Calculated properties

formula & case & method & remark & result \\
\hline
amorphous indium-gallium oxide (2:1 In:Ga) & O atom (bonded to 1 In and 2 Ga; 2.46 Å from the defect) at interstitial H (charge -1; as H on metal; nearest metals Ga at 1.8 Å, In at 1.8 Å, In at 2.9 Å, Ga at 3.0 Å and Ga at 3.3 Å) & LAK on r²SCAN geometries & such values missed their lab check; a learned potential made the glass; usually not the lowest form at this charge & quadrupole coupling C_Q of ¹⁷O 2.34 MHz \\
amorphous In-Ga-Zn-O (In:Ga:Zn = 3:2:1) & O atom (bonded to 2 In and 2 Ga at 1.87 to 2.39 Å), pristine structure from quench run 1 & r²SCAN with semicore states & such values missed their lab check; a learned potential made the glass & quadrupole coupling C_Q of ¹⁷O 2.50 MHz \\
amorphous In-Ga-Zn-O (In:Ga:Zn = 1:1:4) & O atom (bonded to 4 Zn at 1.94 to 2.02 Å), pristine structure from quench run 2 & r2SCAN & such values missed their lab check; a learned potential made the glass & quadrupole coupling C_Q of ¹⁷O 2.67 MHz; field-gradient asymmetry η 0.80 \\
amorphous Ga2O3 & O atom (bonded to 3 Ga; 2.79 Å from the defect) at interstitial H (charge +1; as a hydroxyl; nearest metals Ga at 2.3 Å, Ga at 2.6 Å, Ga at 2.7 Å, Ga at 2.8 Å and Ga at 2.9 Å) & LAK on r²SCAN geometries & such values missed their lab check; a learned potential made the glass; includes a lasting rearrangement of the glass & quadrupole coupling C_Q of ¹⁷O 4.75 MHz \\
amorphous InGaZnO4 & O atom (bonded to 1 In and 2 Ga; 2.88 Å from the defect) at an O vacancy holding one H (charge -1; as H on metal; the missing O was bonded to 1 Ga and 3 Zn; nearest metals Zn at 1.8 Å, Zn at 1.9 Å, Zn at 2.0 Å, Ga at 3.0 Å and In at 3.3 Å) & r2SCAN & such values missed their lab check; a learned potential made the glass; it may ionize in a larger cell; metals trap two of the electrons, and in HSE06 such forms are almost never as stable as charge +1 & quadrupole coupling C_Q of ¹⁷O 5.74 MHz; field-gradient asymmetry η 0.77 \\
amorphous In-Ga-Zn-O (In:Ga:Zn = 2:1:1) & O atom (bonded to 3 In and 1 Ga at 1.84 to 2.53 Å), pristine structure from quench run 6 & r²SCAN with semicore states & such values missed their lab check; a learned potential made the glass & quadrupole coupling C_Q of ¹⁷O 3.52 MHz \\
amorphous gallium-zinc oxide (2:1 Ga:Zn) & O atom (bonded to 2 Ga and 1 Zn at 1.84 to 1.97 Å), pristine structure from quench run 2 & r²SCAN with semicore states & such values missed their lab check; a learned potential made the glass & quadrupole coupling C_Q of ¹⁷O 5.29 MHz \\
amorphous indium-gallium oxide (1:5 In:Ga) & O atom (bonded to 1 In and 2 Ga at 1.81 to 2.21 Å), pristine structure from quench run 2 & r²SCAN with semicore states & such values missed their lab check; a learned potential made the glass & quadrupole coupling C_Q of ¹⁷O 4.31 MHz \\
amorphous In-Ga oxide (In:Ga = 3:1) & O atom (bonded to 4 In at 2.14 to 2.35 Å), defect-free, quenched sample 1 & HSE06 on r²SCAN geometries & such values missed their lab check; a learned potential made the glass & quadrupole coupling C_Q of ¹⁷O -2.11 MHz \\
amorphous indium-zinc oxide (1:3 In:Zn) & O atom (bonded to 1 In and 3 Zn; 2.48 Å from the defect) at an O vacancy holding one H (charge -1; as H on metal; the missing O was bonded to 1 In and 3 Zn; nearest metals Zn at 1.9 Å, Zn at 2.0 Å, Zn at 2.1 Å, In at 2.1 Å and Zn at 3.0 Å) & LAK on r²SCAN geometries & such values missed their lab check; a learned potential made the glass; it may ionize in a larger cell; metals trap two of the electrons, and in HSE06 such forms are almost never as stable as charge +1 & quadrupole coupling C_Q of ¹⁷O 2.14 MHz \\
amorphous In-Ga-Zn-O (In:Ga:Zn = 2:1:2) & O atom (bonded to 2 In, 1 Ga and 1 Zn at 1.90 to 2.37 Å), pristine structure from quench run 4 & LAK on r²SCAN geometries & such values missed their lab check; a learned potential made the glass & quadrupole coupling C_Q of ¹⁷O -2.60 MHz \\
amorphous In-Zn oxide (In:Zn = 5:1) & O atom (bonded to 4 In; 3.49 Å from the defect) at interstitial H (charge -1; as H on metal; nearest metals Zn at 1.6 Å, In at 1.9 Å, In at 2.9 Å, Zn at 3.1 Å and In at 3.5 Å) & HSE06 on r²SCAN geometries & such values missed their lab check; a learned potential made the glass; usually not the lowest form at this charge & quadrupole coupling C_Q of ¹⁷O 1.41 MHz \\
amorphous In-Ga-Zn oxide (In:Ga:Zn = 5:1:6) & O atom (bonded to 1 In and 3 Zn; 2.96 Å from the defect) at an O vacancy holding one H (charge -1; as H on metal; the missing O was bonded to 2 In and 2 Zn; nearest metals Zn at 1.8 Å, In at 2.0 Å, Zn at 2.3 Å, In at 2.7 Å and In at 3.7 Å) & HSE06 on r²SCAN geometries & such values missed their lab check; a learned potential made the glass; it may ionize in a larger cell; metals trap two of the electrons, and in HSE06 such forms are almost never as stable as charge +1; the sign means little, as η is near 1 & quadrupole coupling C_Q of ¹⁷O -2.54 MHz \\
amorphous gallium-zinc oxide (5:1 Ga:Zn) & O atom (bonded to 3 Ga at 1.81 to 1.90 Å), pristine structure from quench run 1 & LAK on r²SCAN geometries & such values missed their lab check; a learned potential made the glass & quadrupole coupling C_Q of ¹⁷O 5.26 MHz \\
amorphous In-Ga-Zn-O (In:Ga:Zn = 2:2:1) & O atom (bonded to 3 In and 1 Ga; 2.48 Å from the defect) at interstitial H (charge -1; as H on metal; nearest metals In at 1.8 Å, In at 2.0 Å, Ga at 2.8 Å, In at 3.1 Å and Zn at 3.2 Å) & r2SCAN & such values missed their lab check; a learned potential made the glass; usually not the lowest form at this charge & quadrupole coupling C_Q of ¹⁷O -2.82 MHz; field-gradient asymmetry η 0.43 \\
amorphous In-Ga-Zn-O (In:Ga:Zn = 3:1:2) & O atom (bonded to 2 In and 2 Zn; 3.37 Å from the defect) at interstitial H (charge -1; as a hydroxyl; nearest metals Zn at 2.4 Å, Zn at 2.4 Å, Zn at 2.6 Å, In at 2.6 Å and In at 2.7 Å) & LAK on r²SCAN geometries & such values missed their lab check; a learned potential made the glass; it may ionize in a larger cell; metals trap two of the electrons, and in HSE06 such forms are almost never as stable as charge +1 & quadrupole coupling C_Q of ¹⁷O 2.98 MHz \\